1. Ti3MoSi3Ge in Pm, -3% uniaxial strain along [100]: r²SCAN density of states within about 0.2 eV of the Fermi level 0.525 states/eV per atom, energy relative to the unstrained cell 6.383 meV/atom, uniaxial stress, positive in tension -4.568 GPa
2. Cr2CoGa in Fm-3m, cubic, P = 6 GPa: optB88-vdW density of states within about 0.2 eV of the Fermi level 1.133 states/eV per atom, mean Fermi velocity 1.879 10⁵ m/s, spin polarisation near the Fermi level 48.04 %, largest spin moment on one atom 2.135 μB
3. ordered Cs0.2K0.8 in C2/m, monoclinic, lattice fixed to that of CsRb4: RPBE (remark: doubtful) density of states at the Fermi level 0.773 states/eV per atom
4. ordered In0.8Ga0.2As0.6Sb0.4 in Cm, monoclinic: GGA-PBEsol volume 29 Å³/atom
5. Ba2PbZrO6 in P4/mmm, tetragonal: MACE-MPA-0 (machine-learned potential) formation energy -2.6 eV/atom
6. Fe2Co3Ag3 in P4mm: SevenNet-0 (machine-learned potential) (remark: without LO-TO splitting) highest zone-center phonon 236 cm-1
7. TiTaCV in R3m, rhombohedral: LDA density of states within about 0.2 eV of the Fermi level 1.038 states/eV per atom, mean Fermi velocity 2.597 10⁵ m/s
8. Ba4Bi3 in I-43d, cubic, ε_biax = +1.5% in the (111) plane, all other strains zero: r²SCAN mean distance to the nearest neighbour 3.591 Å, shortest distance from Ba to its first shell of neighbours 3.589 Å, longest distance from Ba to its first shell of neighbours 4.146 Å
9. Li3Co3AgO6 in P1, triclinic: PBE+U volume 12 Å³/atom
10. Sc2AlBi3 in P-6m2, on the lattice of Sc2AlSb3: GGA-PBEsol mean distance to the nearest neighbour 2.881 Å, mean distance from the Bi site to its 6 nearest neighbours 2.899 Å
11. CuIn2PS2 in I-4m2, tetragonal: GGA-PBEsol lattice constant a 4.017 Å, lattice constant c 16.59 Å, density 4.819 g/cm³, mean distance to the nearest neighbour 2.408 Å, shortest distance from In to its first shell of neighbours 2.505 Å, longest distance from In to its first shell of neighbours 2.515 Å
12. PtCu in P3m1, +0.75% biaxial strain in the (0001) plane: LDA volume 13 Å³/atom